Computed values

Within DFT (PBEsol), Na<sub>2</sub>GeS<sub>3</sub> in Cmc2<sub>1</sub> is found to have a minimum principal strain per unit electric field along the polar axis of -4.8 pC/N, a highest piezoelectric coupling k² for thickness-shear vibration of 3.7 %, a maximum e<sub>31</sub>,f of 0.24 C/m2 and a (e<sub>31</sub>,f²/ε)_max of 0.7 GPa.
Within DFT (r2SCAN), Li<sub>12</sub>SrHg in Fm-3c is found to have a hyperbolic bandwidth of 0.00 eV, a metric chroma (C*) of 2, a CIE 1976 lightness (L*) of 97, an a* value of -1, a b* of 2 and a minimum plasma energy over polarizations of 4.62 eV.
Within hybrid DFT (HSE06), AuI in I4<sub>1</sub>/amd is found to have a computed band-gap energy of 2.29 eV.
Within DFT (r2SCAN), TiB in Pnma is found to have a reflectance at a wavelength of 58.4 nm from time-dependent density functional theory of 24.1 %, a reflectance at a wavelength of 30.4 nm from time-dependent density functional theory of 1.46 %, a TDDFT absorption depth at 58.4 nm of 12.4 nm and a TDDFT absorption depth at 30.4 nm of 10.0 nm.
Within r2SCAN+rVV10, Cd4AsSe2Cl in Pm is found to have an average electron effective mass of 0.10 mₑ.
Cs<sub>3</sub>LiAg<sub>2</sub>Te<sub>3</sub> in P3m1 was studied in DFT (r2SCAN), where its ion-clamped dielectric constant (r²SCAN) equals 5.51.
In experiments on Cu3SbS4 (I-42m), the density is 4.687 g/cm³ (famatinite, 298 K, mineral, pycnometric). Within r2SCAN+rVV10, famatinite Cu<sub>3</sub>SbS<sub>4</sub> in I-42m is found to have a mass density of 4.78 g/cc, an energy relative to competing phases of 17 meV atom⁻¹ and a cohesive energy of the solid of 3.75 eV/atom.
ZrTiN<sub>2</sub> in R-3m was studied in DFT (r2SCAN), where its hyperbolic bandwidth equals 0.00 eV, its metric chroma (C*) equals 32, its CIE 1976 lightness (L*) equals 91, its a* value equals -4, its b* equals 32 and its minimum plasma energy over polarizations equals 7.39 eV.
AgAuBr<sub>2</sub> in Pccm was studied in DFT (r2SCAN), where its average electron effective mass equals 0.43 mₑ.
Within hybrid DFT (HSE06), KNbO<sub>2</sub> in P6<sub>3</sub>/mmc is found to have a computed direct band gap of 2.25 eV.
Within r2SCAN+rVV10, Zn<sub>2</sub>GeSe<sub>4</sub> in P-42m is found to have a net magnetization of 0.00 μB per atom.
Ti5Se4 in I4/m was studied in DFT (r2SCAN), where its hyperbolic bandwidth equals 0.00 eV, its metric chroma (C*) equals 8, its CIE 1976 lightness (L*) equals 74, its a* value equals -3, its b* equals 8 and its minimum plasma energy over polarizations equals 2.29 eV.
Within a learned potential, quasi-harmonic to first order, on a structure that the potential relaxed and DFT didn't, NbNi<sub>5</sub>Ga<sub>4</sub> in P6<sub>3</sub>/mmc is found to have a coefficient of linear thermal expansion parallel to c at room temperature (machine learning force field) of 14.0 ppm/°C.
Within DFT (r2SCAN), KSn<sub>2</sub>Ta<sub>3</sub>O<sub>10</sub> in P4/mmm is found to have an electron density-of-states effective mass of 1.65 mₑ, a m*<sub>e</sub> along the lightest axis of 0.39 mₑ, an energy separation to the next conduction band at the CBM of 0.00 eV, a hole DOS mass of 1.66 mₑ, a hole effective mass in the lightest direction of 0.43 mₑ and a vertical energy spacing from the valence band edge to the next band below of 0.43 eV.
Si<sub>2</sub>ON<sub>2</sub> in Pbcn (temperature: 300) was studied in Boltzmann equation in PET-MAD, on a structure that the potential relaxed and DFT didn't, where its average phonon thermal conductivity at room temperature from Boltzmann transport with an ML potential equals 61.83 W m⁻¹ K⁻¹, its MLIP-BTE lattice thermal conductivity κ<sub>L</sub> in the best-conducting direction at room temperature equals 73.19 W m⁻¹ K⁻¹, its lowest directional lattice thermal conductivity at room temperature from the Boltzmann transport equation with a machine-learning interatomic potential equals 40.12 W m⁻¹ K⁻¹, its ratio of maximum to minimum directional lattice thermal conductivity at room temperature from the Boltzmann transport equation with a machine learning interatomic potential equals 1.82, its average lattice thermal conductivity without isotope scattering at room temperature from the Boltzmann transport equation with a machine-learned interatomic potential equals 62.62 W m⁻¹ K⁻¹ and its phonon ⟨Γ/ω⟩ at room temperature (MLIP, BTE) equals 0.4 %.
Within r2SCAN+rVV10, Ag<sub>2</sub>BeCl<sub>6</sub> in C222 is found to have a net magnetization of 0.00 μB per atom.
Ga<sub>4</sub>Si<sub>3</sub>O<sub>8</sub> in P-1 was studied in DFT (r2SCAN), where its volume per atom equals 18.9 Å3/atom.
NH<sub>4</sub>SiH<sub>2</sub>Cl in P-1 was studied in r2SCAN+rVV10, where its net magnetization equals 0.00 μB per atom.
Within isotropic Eliashberg theory in PBEsol, YRh<sub>6</sub>Si<sub>3</sub>P in P-6m2 is found to have a superconducting transition temperature from isotropic Eliashberg theory of 0.0 K.
Within r2SCAN+rVV10, Ba<sub>5</sub>CaC<sub>12</sub>O<sub>12</sub>N<sub>12</sub> in R32 is found to have a mass density of 3.76 g/cc, an energy relative to competing phases of 3 meV atom⁻¹ and a cohesive energy of the solid of 6.12 eV/atom.
Within a calculation of effective masses (r2SCAN on HSE06's structure, without spin-orbit coupling), MgHgO<sub>2</sub> in R-3m is found to have a hole effective mass in the lightest direction of 1.41 mₑ, a highest hole effective mass in any crystal direction of 2.83 mₑ, a vertical energy spacing from the valence band edge to the next band below of 0.00 eV, a closest approach in energy of the next band to the lowest conduction band in the vicinity of the CBM of 2.78 eV and a minimum VB1–VB2 splitting over states near the VBM of 0.00 eV.
Mg<sub>2</sub>PbP<sub>2</sub> in P-3m1 was studied in PBEsol's bands and phonons, by Fröhlich's formula, where its Fröhlich parameter max(α<sub>e</sub>, α<sub>h</sub>) equals 0.7.
Within DFT (r2SCAN), CaIn<sub>4</sub>P<sub>4</sub> in P-3m1 is found to have a compression modulus of 62 GPa.
Within DFT (r2SCAN), SrY<sub>2</sub>Si<sub>3</sub>O<sub>10</sub> in P4/mmm is found to have a formation energy from the elements of -3.19 eV/atom.
Li<sub>2</sub>LaSe<sub>2</sub>I in P-3m1 was studied in DFT (r2SCAN), where its computed direct band gap equals 2.89 eV.
Mg7Pd3 in P4/mbm was studied in DFT (r2SCAN), where its net magnetization equals 0.00 μB per atom.
Within r2SCAN+rVV10, MgNbC<sub>2</sub>O<sub>5</sub> in C2/m is found to have a static k value of 30.3.
Experimentally, BiNbO4 (phase not stated) has a band gap of 3.5 eV. BiNbO<sub>4</sub> in P2/c was studied in hybrid DFT (HSE06), where its computed band-gap energy equals 3.32 eV.
BaHg<sub>3</sub>Pb<sub>3</sub> in R3m was studied in DFT (r2SCAN), where its mass density equals 10.30 g/cc, its energy relative to competing phases equals 50 meV atom⁻¹, its cohesive energy of the solid equals 1.97 eV/atom and its electronic DOS g(E<sub>F</sub>) equals 0.35 per eV per atom.
1T-LiTiS<sub>2</sub> was studied in DFT (r2SCAN), where its formation energy from the elements equals -1.64 eV/atom.
ZrBe<sub>2</sub>H<sub>2</sub> in P-3m1 was studied in DFT (r2SCAN), where its electrical resistivity at 300 K equals 16.4 μΩ cm.
CsCdScSe<sub>3</sub> in Cmcm was studied in DFT (r2SCAN) (remark: without LO-TO splitting), where its top zone-centre optical mode equals 245 1/cm.